HISS gives a molecule of O₂ occupying an interstice of a low-density amorphous InGaZnO₄ network (mass density 4.75 g/cm³) (void-adjacent site where it sits as triplet O₂ in charge state 0, neither O bonded to a metal) (remark: a learned potential made the glass; not checked against measurements, and a related check on crystals missed; one site in one model) a defect correlation energy U_eff of 0.39 eV. TASK predicts that Si on C's site near the interface of SiO2 on the polar faces of 4H-SiC (3.0 Å into the 4H-SiC from interface 2, the C face, (000-1), of 4H-SiC against SiO2, at a site bonded to 4 Si) (remark: one site in one model; includes a wider rearrangement of the stack; the same calculation in HSE06 missed its lab check) has a defect effective U parameter centered on charge state +1 of 0.49 eV.